Calculations on orthorhombic La-Rh-Sn compound LaRhSn2 (100) [Cmcm] (outermost layer LaRhSn2, subsurface LaRhSn2) with r2SCAN yield a surface energy of 1.1 J/m2. With r2SCAN, we obtain for antiperovskite La3AlC (110) (outermost layer a half-occupied layer of La, subsurface LaAlC) a surface energy of 0.8 J/m2. Calculations on the (0001) surface of NiAs-type MnSb [P63/mmc] (ending in half a plane of Mn over Sb) with r2SCAN yield a surface energy of 1.0 J/m2. With r2SCAN, we obtain for rhombohedral strontium tin oxide Sr4SnO6 (11-20) [R-3c] (outermost layer 2 Sr, subsurface 2 O) a surface energy of 0.9 J/m2.